Calculated properties

We ran MACE-MPA-0 (machine-learned potential) on PdNiBi2 (P-3m1, No. 164) and found that its elastic constant C44 is 42.16 GPa. We ran PET-OMat-S+D3(BJ) (machine-learned potential) on neutral H in an interstitial position (H_i) in B1 ZnO (Zn-rich environment, 32 atoms per supercell) and found that its energy of formation is 1.70 eV. We ran PBE on W2SeTe3 (P3m1, No. 156) and found that its theoretical largest eigenvalue gap in the neighborhood of the Fermi level is 0.806 eV and its theoretical energy separation between the highest filled and lowest empty states is 0.806 eV. When Al2Cu(10-10) surface (P-3m1, No. 164) (d_slab = 14.7 Å) is calculated with PBEsol+D3, the work function Φ is 4.25 eV. When wurtzite MgTe(10-10) surface (P63mc, No. 186) (d_slab = 12.0 Å) is calculated with LDA, the IP is 6.10 eV. When neutral antisite Sc on the In sublattice (ScIn) in Sc2InN3 (P-3m1, No. 164) (36-atom simulation cell) is calculated with PBE, the average outward displacement of the defect's nearest neighbors is -0.044 Å and the largest host-atom relaxation distance is 0.069 Å. We ran r²SCAN on neutral antisite C on the Si sublattice (CSi) (site 9 of 9) in GeSi9C4 (Cm, No. 8) (42-atom simulation cell) and found that its mean density of states in a window of roughly ±0.4 eV centred on EF is 0.077 states/eV per atom. We ran PBE on a neutral Sn vacancy in SnPt2Te6 (P-3m1) (36-atom cell, from the pure elements) and found that its energy of formation is 1.36 eV. When scheelite-type AgTcO4 (I41/a, No. 88) is calculated with PBEsol (remark: doubtful: it includes the strain energy of another functional's geometry), the ΔEf is -1.10 eV per atom. We ran PBE on a 2D form of MoPBr (R3m, No. 160) (thickness of 4 layers) and found that its theoretical energy gap is 0.00 eV. We ran PBE on the neutral O vacancy (VO) (next to 2 Ge and 1 Sn) in SnGeO4 (I41md, No. 109) (36-atom supercell, referenced to the pure elements) and found that its energy of formation is 3.70 eV. When SnSi5C6 (Pm, No. 6) is calculated with PET-MAD-S 1.6 (machine-learned potential), the isotropic aggregate VS is 6.208 km/s and the Debye temperature from elastic wave velocities is 909.2 K. When neutral O in an interstitial position (O_i) in SnSi5Ge6 (P3m1, No. 156) (36-atom supercell, referenced to the pure elements) is calculated with PBE (remark: doubtful: it includes the strain energy of another functional's geometry), the energy of formation is -1.76 eV. When Cr replacing Mo (CrMo) in WMoSe4 (P-6m2, No. 187) (sublattice concentration 1/4) is calculated with PBE+D3(BJ) (remark: doubtful), the lattice parameter a is 3.269 Å, the c-axis lattice parameter is 12.74 Å, the average distance from the dopant site to its 6 nearest neighbors is 2.452 Å and the per-atom volume change ΔV/V0 is -0.854 %. When the neutral Si vacancy (VSi) in chalcopyrite BeSiAs2 (I-42d, No. 122) (32-atom supercell, referenced to the pure elements) is calculated with LDA (remark: doubtful: it includes the strain energy of another functional's geometry), the energy of formation is 2.55 eV. We ran vdW-DF-C09 on epsilon-Ag3Sn (Pmmn, No. 59) and found that its mean density of states in a window of roughly ±0.2 eV centred on EF is 0.252 states/eV per atom.